Computed values

Task: estimate the HSE06@PBE result for lead monoselenide in Cmcm, orthorhombic.
Answer: calculated smallest direct gap 1.147 eV
As measured, PbSe (rocksalt, Fm-3m) has a smallest direct gap of 0.29 eV (300 K, direct).

Q: What does PBE give for SrPbTi2O6 in P4/mmm (+2% biaxial strain in the (001) plane)?
A: The calculated smallest direct gap is 1.932 eV.

Task: estimate the LDA (VWN) result for Ba2ZnN2 in I4/mmm, tetragonal (biaxially strained by -3% in the (100) plane).
Answer: calculated smallest direct gap 0.227 eV

Q: What does LDA give for a nanosheet of germanium(II) sulfide (lattice parameters set to GeSe values)?
A: The calculated smallest direct gap is 1.535 eV.

Task: estimate the PBEsol0 result for tripotassium arsenide in P63/mmc, hexagonal.
Answer: calculated smallest direct gap 1.438 eV

Task: estimate the PBE result for ScBa2NbO6 in P4/mmm, tetragonal (biaxially strained by +3% in the (001) plane).
Answer: calculated smallest direct gap 0.781 eV

Q: What does HSE06@PBE give for Li8SrCaB4O12 in P2/m, monoclinic (shear strain of +1.5% between the [001] and [010] directions)?
A: The calculated smallest direct gap is 6.255 eV.

Task: estimate the PBE result for a nanosheet of ZrSn2S3Se3 (lattice parameters set to TiSn2S3Se3 values).
Answer: calculated smallest direct gap 0.932 eV

Task: estimate the revPBE result for YSc4In3N8 in Pm, monoclinic (biaxially strained by +1% in the (001) plane).
Answer: calculated smallest direct gap 1.195 eV

Q: What does PBE give for hafnium zirconate in Pc, monoclinic (biaxially strained by -1.6% in the (001) plane)?
A: The calculated smallest direct gap is 4.187 eV.

Q: What does PBE give for a nanosheet of Hf4PtS8TeSe?
A: The calculated smallest direct gap is 0.169 eV.

Q: What does PBE+D3(BJ) give for Sr3SiSe in P3m1, trigonal (at p = 4 GPa)?
A: The calculated smallest direct gap is 0.465 eV.

Task: estimate the PBEsol result for Zr3GeO8 in I-42m.
Answer: calculated smallest direct gap 4.212 eV

Task: estimate the HSE06@PBE result for Ag2GaAlO4 in C2/m, monoclinic (at p = 20 GPa).
Answer: calculated smallest direct gap 3.181 eV

Task: estimate the HSE06@PBE result for Rb2PNO6 in Pm, monoclinic.
Answer: calculated smallest direct gap 5.126 eV

Task: estimate the r²SCAN result for germanium carbide in P3m1, trigonal (biaxially strained by -3% in the (0001) plane).
Answer: calculated smallest direct gap 3.687 eV